Computed values

Calculations on tetragonal BiSeO (I4/mmm, #139) with mBEEF yield a hole effective mass (harmonic mean over directions) of 0.657 m0.
With DFT-HSE06, we obtain for CaPtPdGe2 (I-4m2) (on the lattice of CaCoPdGe2) a calculated band gap of 0.00 eV.